Task: estimate the r2SCAN+rVV10 result for one Cr atom on free-standing pristine monolayer MoS2 in the 1H phase, under 2% biaxial tension (in its adsorbed configuration) (remark: the spin state depends on the k-mesh).
Answer: local magnetic moment on the Cr atom from Hirshfeld partitioning 4.25 μ_B and net spin magnetization 4 μ_B